DFT results

compound & symmetry & functional & result \\
\hline
AlTaB4(0001) & #191 & r2SCAN & work function 4.92 eV \\
ZnAg2SiO4 & #82 & HSE06 & calculated band-gap energy 2.10 eV \\
Pd2TlSe3 & #166 & r2SCAN+rVV10 & formation energy per atom -0.43 eV/atom \\
silicon face of cubic (3C) SiC(111) strained by −0.5% with hydrogen on two thirds of the sites and OH on the rest & - & PBEsol & grafting energy (ΔE_graft) -0.259 eV per site \\